gas-phase reaction NbF4 → NbF3 + F by PBE0-D3(BJ) → Nb-F bond length to the leaving ligand in the reactant 1.856 Å, Σ(Wiberg-Mayer bond orders) to the leaving ligand 0.85, relaxed force constant of the breaking bond 442 N/m, Bader charge of the leaving ligand in the reactant -0.66 e, bond snapping energy (electronic, unrelaxed fragments) 585 kJ/mol
gas-phase reaction NbFCl4 → NbCl4 + F by PBE0-D3(BJ) → Nb-F bond length to the leaving ligand in the reactant 1.864 Å, Σ(Wiberg-Mayer bond orders) to the leaving ligand 0.81, relaxed force constant of the breaking bond 401 N/m, Bader charge of the leaving ligand in the reactant -0.63 e, bond snapping energy (electronic, unrelaxed fragments) 496 kJ/mol